Cr2La2C3 (C2/m)
functional: r2SCAN meta-GGA
formation energy: -0.21 eV/atom

Al4Ir5V (P4/mmm)
functional: r2SCAN meta-GGA
formation energy: -0.94 eV/atom

Co2HfB2 (I4/mmm)
functional: r2SCAN meta-GGA
formation energy: -0.63 eV/atom

Cs3Rb3NiF8 (R-3m)
functional: r2SCAN+U
formation energy: -2.75 eV/atom

Y2PdGa (P4/mmm)
functional: r2SCAN meta-GGA
formation energy: -0.77 eV/atom

Zr2FeAgF11 (C2/m)
functional: r2SCAN+U
formation energy: -3.37 eV/atom

Bi2GaZr6 (P-62m)
functional: r2SCAN meta-GGA
formation energy: -0.53 eV/atom

Bi5Ga2Ba5 (C2/m)
functional: r2SCAN+rVV10
formation energy: -0.89 eV/atom